With RPBE, we obtain for an ordered alloy formed by replacing 1 out of every 16 Mo atoms with Ge in Mo [Im-3m, cubic] (uncharged Mo15Ge ordered cell, symmetry Pm-3m, pulled along [100] under uniaxial stress) (remark: not checked against measurements; earlier instabilities weren't tested) an ideal tensile strength (first peak of the true stress) of 22.1 GPa, an engineering tensile strain at the peak stress of 12.5 % and a change in the ideal tensile strength from the pure host's of -19.4 %.